formula	system	method	remark	band position (harmonic approximation) [cm^-1]
amorphous SiO2 with a surface OH density of 4.1 nm⁻²	band of the twist of CH2 bonded to C and N (mixed with the wag of CH2 bonded to C and N; the higher in wavenumber of 2 such; one mode per cell) at the reacting site before the step O-H* + (O)2Hf(NEtMe)2* → (O)3Hf(NEtMe)* + HNEtMe (earlier: Hf(NEtMe)4 binds at O-H and loses NEtMe as HNEtMe, then the grafted group loses NEtMe as HNEtMe to another O-H), 1.5 nm² surface cell	r2SCAN+rVV10	such values missed their lab check in r2SCAN+rVV10; one small patch, and a learned potential made the glass	1333